Calculated properties

Compound  Space group  System  Functional  Remark  Result
monoclinic ordered In₀.₂₅Ga₀.₇₅N  Cm, No. 8  tin at the indium position (Sn_In)  r2SCAN with HSE06 band edges  -  E(+/0) - E_VBM 2.16 eV; E_CBM - E(+/0) 0.02 eV
tetragonal Be1 Te4 Zn3  I4̄2m, No. 121  vacant tellurium site (Va_Te)  r2SCAN+rVV10 with HSE06 band edges  further charges may be stable  E(2+/0) - E_VBM 0.77 eV; E_CBM - E(2+/0) 2.01 eV; E(0/2−) - E_VBM 1.63 eV; E_CBM - E(0/2−) 1.15 eV
orthorhombic titanium tetrafluoride (TiF₄)  Pnma, No. 62  vacant fluorine site (Va_F), Wyckoff position 4c at (0.3, 0.25, 0.42)  r2SCAN+rVV10 with HSE06 band edges  further charges may be stable  E(+/0) - E_VBM 5.13 eV; E_CBM - E(+/0) 1.33 eV
hexagonal Nb2 O9 Sr4  P6₃/m, No. 176  hydrogen in an interstitial position (Hᵢ)  HSE06 hybrid DFT  -  E(+/−) - E_VBM 3.79 eV; E_CBM - E(+/−) 1.62 eV
MgZnSe2  Cm  V on Mg's site, site 2a at 0.25 0 0.74  HSE06 hybrid DFT  -  E(+/0) - E_VBM 1.53 eV; E_CBM - E(+/0) 1.46 eV
monoclinic P14 Sr3  P2₁/c, No. 14  germanium at the phosphorus position (Ge_P), 4e Wyckoff site, (x, y, z) = (0.38, 0.71, 0.73)  HSE06 hybrid DFT  -  E(+/−) - E_VBM 0.89 eV; E_CBM - E(+/−) 1.65 eV
orthorhombic barium tetratitanate (BaTi₄O₉)  Pmmn, No. 59  fluorine at the oxygen position (F_O), 4e Wyckoff site, (x, y, z) = (0.25, 0.6, 0.94)  HSE06 hybrid DFT  further charges may be stable  E(+/0) - E_VBM 3.81 eV; E_CBM - E(+/0) 0.63 eV
Ruddlesden-Popper barium orthostannate  -  interstitial barium (Baᵢ)  HSE06 hybrid DFT  further charges may be stable  E(2+/+) - E_VBM 4.30 eV; E_CBM - E(2+/+) 0.07 eV; E(+/0) - E_VBM 4.35 eV; E_CBM - E(+/0) 0.02 eV
tetragonal hafnium orthosilicate (HfSiO₄)  I4₁/amd, No. 141  boron at the oxygen position (B_O)  HSE06 hybrid DFT  further charges may be stable  E(2−/3−) - E_VBM 6.10 eV; E_CBM - E(2−/3−) 1.13 eV
rhombohedral indium gallium zinc oxide (ZnInGaO₄)  R3m, No. 160  cobalt at the indium position (Co_In)  HSE06 hybrid DFT  further charges may be stable  E(+/0) - E_VBM 0.68 eV; E_CBM - E(+/0) 2.35 eV; E(0/−) - E_VBM 1.81 eV; E_CBM - E(0/−) 1.22 eV
orthorhombic Cd1 Mg2 S3  Fdd2, No. 43  samarium at the cadmium position (Sm_Cd)  HSE06 hybrid DFT  further charges may be stable; 4f levels left out  E(+/0) - E_VBM 3.50 eV; E_CBM - E(+/0) 0.07 eV
Cu6SnWSe8  F-43m  F on Se's site, site 16e at 0.38 0.38 0.38  HSE06 hybrid DFT  -  E(+/0) - E_VBM 1.03 eV; E_CBM - E(+/0) 0.02 eV
orthorhombic Ba2 Ca1 O6 Pd3  Fmmm, No. 69  hydrogen in an interstitial position (Hᵢ)  r2SCAN with HSE06 band edges  further charges may be stable  E(+/0) - E_VBM 1.78 eV; E_CBM - E(+/0) 1.28 eV; E(0/−) - E_VBM 2.47 eV; E_CBM - E(0/−) 0.59 eV
cubic Ca6 O8 Sn1  Fm3̄m, No. 225  lithium at the calcium position (Li_Ca)  r2SCAN with HSE06 band edges  -  E(0/−) - E_VBM 1.09 eV; E_CBM - E(0/−) 3.81 eV
tetragonal K1 Na1 Nd1 O5 Ta1  P4/nmm, No. 129  barium at the potassium position (Ba_K)  DD-RSH-CAM  further charges may be stable; 4f levels left out  E(+/0) - E_VBM 6.05 eV; E_CBM - E(+/0) 0.76 eV
tetragonal Cu1 Ga1 Mg2 Se4  I4̄2m, No. 121  copper-on-magnesium antisite (Cu_Mg)  HSE06 hybrid DFT  further charges may be stable  E(0/−) - E_VBM 0.65 eV; E_CBM - E(0/−) 1.56 eV